crystal & symmetry & experiment & functional & result \\
\hline
Si5H4 & No. 44 & - & r2SCAN & ρ_calc 1.70 g/cm³; energy relative to competing phases 85 meV per atom; atomisation energy per atom 3.55 eV/atom \\
Pt3CuAs8 & R-3 & - & r2SCAN & ρ_calc 9.58 g/cm³; energy relative to competing phases 52 meV per atom; atomisation energy per atom 4.05 eV/atom; DOS at EF 0.31 per eV per atom \\
CaSi2 & No. 194 & CaSi2 (R-3m): density 2.5 g/cm³ (298 K) & r2SCAN+rVV10 & ρ_calc 2.57 g/cm³; atomisation energy per atom 4.32 eV/atom; DOS at EF 0.334 per eV per atom \\
B2O3 & No. 5 & B2O3 (amorphous, vitreous): density 1.844 g/cm³ (298 K); B2O3 (phase not stated): cohesive energy 6.467 eV per atom (heats of formation) & r2SCAN+rVV10 & ρ_calc 1.94 g/cm³; energy relative to competing phases 38 meV per atom; atomisation energy per atom 6.77 eV/atom \\